Crystal & System & Theory & Remark & Result \\
\hline
low-cristobalite SiO$_{2}$ (101) facet terminated by single silanols at 4.9/nm² & C atom (in C6H18ClInSbSi2; bonded to 3 H and Si; one of 6 alike) of the adsorbed product of the step O-InCl2* + Sb(SiMe3)3 → O-InCl(Sb(SiMe3)2)* + SiMe3Cl (earlier: InCl3 monomer binds at O-H and loses Cl as HCl), coverage 0.61 per nm² & PBEsol ΔSCF on r²SCAN+rVV10 geometries & its lab check passed, but had no case like this; the product may have lower forms; less sure, as electrons probably drifted into a level that the hole pulls down & core-level C 1s binding energy (from the vacuum level of the adsorbate-free surface, calibrated to one measured line) 289.81 eV \\
bare (0001)-oriented β-Si$_{3}$N$_{4}$ surface & C atom (bonded to 2 F and 2 C; C-F 1.31 to 1.42 Å, C-C 1.57 Å) of intact adsorbed octafluorocyclobutane, coverage 0.67 per nm² & PBEsol ΔSCF on r²SCAN+rVV10 geometries & its lab check passed, but had no case like this; the surface is metastable, as it has a lower form; at best metastable, as a reacted form is lower; less sure, as electrons probably drifted into a level that the hole pulls down & core-level C 1s binding energy (from the vacuum level of the adsorbate-free surface, calibrated to one measured line) 296.30 eV \\
wurtzite ZnO(10$\bar{1}$0) fluorinated to 11.9 F/nm² & C atom (in C2H6Ga; bonded to 3 H and Ga; one of 2 alike) of reacted GaMe3 (split into C2H6Ga (on F and O) and CH3 (on Zn)), coverage 0.75 per nm² & HSE06 ΔSCF on r²SCAN+rVV10 geometries & its lab check passed, but had no case like this; the surface is metastable, as it has a lower form; other products may be lower & core-level C 1s binding energy (from the vacuum level of the adsorbate-free surface, calibrated to one measured line) 289.89 eV \\
bare, unpassivated (101) surface of the anatase polymorph of TiO$_{2}$ & C atom (in C2H6N; bonded to 3 H and N; one of 4 alike) of the adsorbed product of the step Hf(NMe2)3* → Hf(NMe2)2* + NMe2* (earlier: Hf(NMe2)4 dissociates at its bond to NMe2), coverage 0.86 per nm² & r²SCAN ΔSCF on r²SCAN+rVV10 geometries & its lab check passed, but had no case like this; the product may have lower forms & core-level C 1s binding energy (from the vacuum level of the adsorbate-free surface, calibrated to one measured line) 290.56 eV \\
amorphous Al$_{2}$O$_{3}$ surface with F at an areal density of 7.2 atoms/nm² & C atom (bonded to H, 2 C and Mg; C-C 1.40 to 1.43 Å, C-Mg 2.42 Å) of intact adsorbed MgCp2, coverage 0.90 per nm² & PBEsol ΔSCF on r²SCAN+rVV10 geometries & its lab check passed, but had no case like this; one small patch, and a learned potential made the glass; the surface is metastable, as it has a lower form; partly dissociated, with a bond stretched by over 18%; a bond of the surface opens & core-level C 1s binding energy (from the vacuum level of the adsorbate-free surface, calibrated to one measured line) 290.84 eV \\
adsorbate-free Ru(0001) & C atom (bonded to 3 H and N; one of 3 alike) of intact adsorbed AlH3(NMe3), coverage 0.99 per nm² & RPBE ΔSCF on r²SCAN+rVV10 geometries & its lab check passed, but had no case like this; the hole is probably overscreened in this small cell; a charge-transfer final state, so the main line may lie higher & core-level C 1s binding energy (from the Fermi level, calibrated to one measured line) 287.46 eV \\
AlN(10$\bar{1}$0) fully covered with Al-NH$_{2}$ and N-H groups (one NH$_{2}$ per top Al, one H per top N) & C atom (bonded to 3 H and Al; C-Al 1.97 Å) of intact adsorbed AlMe3, coverage 1.08 per nm² & HSE06 ΔSCF on r²SCAN+rVV10 geometries & its lab check passed, but had no case like this & core-level C 1s binding energy (from the vacuum level of the adsorbate-free surface, calibrated to one measured line) 287.06 eV \\
clean TiN(100) surface & C atom (bonded to 3 H and C; one of 4 alike) of intact adsorbed Hf(NEtMe)4, coverage 0.56 per nm² & r²SCAN ΔSCF on r²SCAN+rVV10 geometries & its lab check passed, but had no case like this; the hole is probably overscreened in this small cell; a charge-transfer final state, so the main line may lie higher & core-level C 1s binding energy (from the Fermi level, calibrated to one measured line) 286.36 eV \\
adsorbate-free Pd(111) & C atom (bonded to 3 C, and to Pd of the surface) of intact adsorbed Ru(EtCp)2, coverage 0.95 per nm² & r²SCAN ΔSCF on r²SCAN+rVV10 geometries & its lab check passed, but had no case like this; partly dissociated, with a bond stretched by over 18% & core-level C 1s binding energy (from the Fermi level, calibrated to one measured line) 284.01 eV \\
hydroxylated monoclinic HfO2(-111), with 2.3 terminal OH and 2.3 bridging OH per nm² & C atom (in C10H24N3W; bonded to 3 H and N; one of 2 alike) of the adsorbed product of the step O-H* + W(NtBu)2(NMe2)2 → O-W(NtBu)2(NMe2)* + HNMe2, coverage 0.76 per nm² & r²SCAN ΔSCF on r²SCAN+rVV10 geometries & its lab check passed, but had no case like this; the product may have lower forms & core-level C 1s binding energy (from the vacuum level of the adsorbate-free surface, calibrated to one measured line) 290.00 eV \\
adsorbate-free Rh(111) & C atom (in CH3N; bonded to 3 H and N) of the adsorbed product of the step NMe2* → NMe* + CH3* (earlier: NMe2 is adsorbed alone), coverage 1.01 per nm² & r²SCAN ΔSCF on r²SCAN+rVV10 geometries & its lab check passed, but had no case like this; the product may have lower forms & core-level C 1s binding energy (from the Fermi level, calibrated to one measured line) 285.21 eV \\
bare Cu(100) & C atom (in CO; bonded to O, and to 4 Cu of the surface) of reacted Mo(CO)6 (split into C5MoO5 (on Cu) and CO (on Cu)), coverage 0.99 per nm² & PBEsol ΔSCF on r²SCAN+rVV10 geometries & its lab check passed, but had no case like this; other products may be lower & core-level C 1s binding energy (from the Fermi level, calibrated to one measured line) 285.58 eV \\